Crystal  Symmetry  Theory  Remark  Mixing energy relative to Mo₂Cr₃Fe and Mo₂Mn₃Fe in the R3̄m structure [meV per atom]
CrFeMn₂Mo₂  C2/m, no. 12  r²SCAN  doubtful: the cells may be in different spin or electronic states, so their differences needn't come from the stated change  33.88